Simulation summary

Within DD-PBE0 on HSE06 geometries, Mg_Sn in rutile tin dioxide [P42/mnm, No. 136] (charge +1, spin 3/2, about Cs symmetry, nucleus: Sn with 6 O at 2.02 to 2.08 Å, 4.26 Å from the atom with the most spin, mean of 2 alike) (remark: a lower, rearranged state exists; the ground state is unsure; the isotropic part lacks core polarization) is found to have a Fermi contact term of the ¹¹⁹Sn hyperfine interaction of 7.58 MHz and a ¹¹⁹Sn dipolar hyperfine coupling T (A∥ = a_iso + 2T) of -0.15 MHz.